DFT results

1. melt-quenched amorphous As25Te51Se24 (at.%): r2SCAN+D3 (remark: a learned potential made the glass) formation energy per atom 0.0695 eV/atom
2. melt-quenched amorphous (SiO2)0.833(La2O3)0.111(TiO2)0.056: DFT (r2SCAN) (remark: a learned potential made the glass) formation energy per atom -3.093 eV/atom
3. melt-quenched amorphous (La2O3)0.333(SiO2)0.667: DFT (r2SCAN) (remark: a learned potential made the glass) formation energy per atom -3.363 eV/atom
4. melt-quenched amorphous Si6Sb12Te59S23 (at.%): r2SCAN+D3 (remark: a learned potential made the glass) formation energy per atom -0.0878 eV/atom